First-principles data

the gas-phase reaction Si(CH3)3(N(CH3)2) + C6H5OH → Si(CH3)3(OC6H5) + HN(CH3)2, second reactant: a molecular model of a phenolic hydroxyl; surface modeled: an oxidised carbon mask, or a resist by ωB97X-D3(BJ) -> newly formed Si–O bond distance in product 1 1.67 Å, Mayer bond order of the first product's new silicon–oxygen bond 1.07, Hirshfeld charge q(Si) in the first product 0.44 e, new H–N bond length in the second product 1.01 Å, Mayer bond order of the new H-N bond in the second product 0.98
second transition state in the aqueous cleavage of the Si-O bond of Si(C3H7)(OH)2-OSiH3 (a cluster model of a low-k film or a silane's monolayer) by water, 3 further explicit waters, in pure water, associative path; at this point: Si-O breaks and 2 H transfers by B3LYP-D4/C-PCM -> silicon–oxygen separation along the bond to the leaving group 1.843 Å, imaginary frequency magnitude 469 cm^-1
second intermediate in the aqueous cleavage of the Si-O bond of Si(OSiH3)2F-OSiH3 (a cluster model of SiO2) by water (helped by ethylenediamine), 3 further explicit waters, etchant at 1 mol/L, associative path; at this point: adduct by B3LYP-D4/C-PCM -> silicon–oxygen separation along the bond to the leaving group 1.800 Å
third intermediate in the aqueous cleavage of the Si-O bond of Si(OH)2F-OSi(OH)3 (a cluster model of SiO2) by water, 3 further explicit waters, in pure water, associative path; at this point: adduct by B3LYP-D4/C-PCM -> silicon–oxygen separation along the bond to the leaving group 1.893 Å
the third transition state in the aqueous cleavage of the Si-O bond of SiF3-OPO(OH)2 (a cluster model of phosphosilicate glass) by water, 3 further explicit waters, in pure water, associative path; at this point: Si-O breaks by B3LYP-D4/C-PCM -> silicon–oxygen separation along the bond to the leaving group 2.251 Å, imaginary frequency magnitude 107 cm^-1
the first transition state in the aqueous cleavage of the Si-O bond of Si(CH3)2(OH)-OSiH3 (a cluster model of a low-k organosilicate) by OH⁻, 3 further explicit waters, etchant at 1 mol/L, associative path; at this point: Si-O forms by B3LYP-D4/C-PCM -> silicon–oxygen separation along the bond to the leaving group 1.710 Å, imaginary frequency magnitude 113 cm^-1, length of the partially formed Si-O bond 2.476 Å, attack angle relative to the bond to the leaving group 173 degrees
second intermediate in the aqueous cleavage of the Si-O bond of SiF3-OPO(OH)2 (a cluster model of phosphosilicate glass) by F⁻, 3 further explicit waters, etchant at 1 mol/L, associative path; at this point: adduct by B3LYP-D4/C-PCM -> silicon–oxygen separation along the bond to the leaving group 1.679 Å
the second transition state in the aqueous cleavage of the Si-O bond of Si(OSiH3)2(CH3)-OSiH3 (a cluster model of a low-k organosilicate) by water (helped by H3PO4), 3 further explicit waters, etchant at 1 mol/L, associative path; at this point: Si-O breaks and 2 H transfers by B3LYP-D4/C-PCM -> silicon–oxygen separation along the bond to the leaving group 2.266 Å, imaginary frequency magnitude 89 cm^-1
second transition state in the aqueous cleavage of the Si-O bond of Si(OH)3-OAs(OH)2 (a cluster model of arsenic-doped oxide) by water, 3 further explicit waters, in pure water, associative path; at this point: H transfer by B3LYP-D4/C-PCM -> silicon–oxygen separation along the bond to the leaving group 1.773 Å, imaginary frequency magnitude 501 cm^-1
second transition state for cleavage of the Si–O bond in the SiO<sub>2</sub> cluster model Si(OH)<sub>3</sub>-OSi(OH)<sub>3</sub> by HF<sub>2</sub>⁻ in water, 6 further explicit waters, etchant at 1 mol/L, associative path; at this point: Si-O breaks and H transfer by B3LYP-D4/C-PCM -> silicon–oxygen separation along the bond to the leaving group 1.940 Å, imaginary frequency magnitude 489 cm^-1
second intermediate species formed when an aqueous NH<sub>2</sub>O⁻ ion breaks the silicon–oxygen bond of the SiO<sub>2</sub> model compound SiF<sub>3</sub>-OSi(OH)<sub>3</sub>, 3 further explicit waters, etchant at 1 mol/L, associative path; at this point: adduct by B3LYP-D4/C-PCM -> silicon–oxygen separation along the bond to the leaving group 1.762 Å
second transition state in the aqueous cleavage of the Si-O bond of Si(OSi(OH)3)2(OH)-OSi(OH)3 (a cluster model of SiO2) by water, 3 further explicit waters, in pure water, associative path; at this point: Si-O breaks and H transfer by B3LYP-D4/C-PCM -> silicon–oxygen separation along the bond to the leaving group 1.927 Å, imaginary frequency magnitude 650 cm^-1
first intermediate in the aqueous cleavage of the Si-O bond of Si(OH)3-OH by HF with H3PO4, 3 further explicit waters, etchant at 1 mol/L, its parts already together, associative path; at this point: adduct by B3LYP-D4/C-PCM -> silicon–oxygen separation along the bond to the leaving group 1.687 Å, internuclear separation R(Si–F) of the new bond 1.739 Å, angle θ between the newly formed bond and the bond to the leaving group (LG) 90 degrees
first TS of the aqueous Si(OSiH<sub>3</sub>)<sub>2</sub>(OH)-OSiH<sub>3</sub> + H<sub>2</sub>SO<sub>4</sub> reaction (Si-O bond breaking, cluster model of SiO<sub>2</sub>), 3 further explicit waters, etchant at 1 mol/L, its parts already together, associative path; at this point: Si-O forms and H transfer by B3LYP-D4/C-PCM -> silicon–oxygen separation along the bond to the leaving group 1.794 Å, imaginary frequency magnitude 512 cm^-1, length of the partially formed Si-O bond 1.974 Å, attack angle relative to the bond to the leaving group 176 degrees
gaseous SiOI⁺, singlet, cation of: iodooxosilicon by ωB97X-D3(BJ) -> distance between Si and O 1.488 Å, distance between Si and I 2.272 Å, θ_I-Si-O 180 degrees
first transition state in the aqueous cleavage of the Si-O bond of Si(OH)F2-OSiH3 (a cluster model of SiO2) by HF2⁻ with NH4⁺, 3 further explicit waters, etchant at 1 mol/L, its parts already together, associative path; at this point: Si-F forms by B3LYP-D4/C-PCM -> silicon–oxygen separation along the bond to the leaving group 1.622 Å, imaginary frequency magnitude 138 cm^-1, length of the partially formed Si-F bond 2.134 Å, attack angle relative to the bond to the leaving group 84 degrees